{"compound": "V_O+H complex in a-InGaO with In:Ga = 1:1", "system": "charge +1, with H bonded to Ga at 1.66 Å, In at 2.28 Å, and 2.55 Å from the nearest O", "method": "DFT (r2SCAN)", "remark": "a learned potential made the glass; this method's wavenumbers just missed their lab check", "ω_max of H (harmonic) [1/cm]": 1446, "net Bader charge of H [e]": -0.47}
{"compound": "GaN (gallium nitride)", "system": "F interstitial defect (F_i), charge +1, C1 symmetry, local vibrational mode: the highest of 2, mainly a stretch of N-F", "method": "RPBE at r2SCAN's lattice", "remark": "may lie within the host's longitudinal optical band", "ω_harm [1/cm]": 740}
{"compound": "H_i defect in amorphous In-Ga oxide, cation ratio In:Ga = 2:1", "system": "180-atom sample no. 5, Fermi level at the conduction band minimum, against ½H2", "method": "HSE06 (relaxed in HSE06)", "remark": "a learned potential made the glass; not checked against measurements; includes a lasting rearrangement of the glass", "formation energy of the charge -1 defect at its most stable site as an OH group with two electrons trapped alongside [eV]": 0.61}
{"compound": "hexagonal La2O3", "space_group": "P-3m1", "system": "Al on La's site next to F on O's site, in its lowest form at each charge", "method": "hybrid DFT (HSE06)", "remark": "not checked against measurements", "lowest of the three principal elastic dipole components, charge +1, Fermi level pinned to the VBM (positive = lattice dilation) [eV]": -10.5, "middle principal elastic dipole moment at charge +1, Fermi level at VBM (sign convention: positive expands the crystal) [eV]": -7.5, "maximum eigenvalue of the elastic dipole tensor P_ij for q = +1 and E_F = E_VBM (positive = expansive) [eV]": 2.9}